DFT results

At the r2SCAN meta-GGA level, InAsTe3 (R3m) shows a cell volume per atom of 34 Å³/atom.

At the the Bethe-Salpeter equation for an X-ray absorption spectrum (on r²SCAN's bands) level, triclinic AgPRb2S4 (P-1, no. 2) (element: S) (remark: at one of S's 4 sites) shows a X-ray absorption cross section at the first maximum of the sulfur K edge from the Bethe–Salpeter equation of 0.26 Mb.